Simulation summary

distorted form of the adsorbate-free c-TaN(100) surface, surface Ta atom (bonded to H and 5 N, and to Si of the adsorbate; 0.6 Å below the adsorbate-free surface's top heavy atom; one of 2 alike) beside reacted Si2H6 (split into 2 × SiH3 (on Ta)), coverage 0.65 per nm²
functional: PBEsol ΔSCF on r2SCAN+rVV10 geometries
remark: its lab check passed, but had no case like this; the thin slab distorts; the surface is metastable, as it has a lower form; the slab is probably too thin, so it may be 0.4 eV off; its calibration, in a metal, may not carry over; other products may be lower
binding energy of the Ta 4f7/2 photoemission line (zero at the Fermi level, calibrated using one measured line): 23.62 eV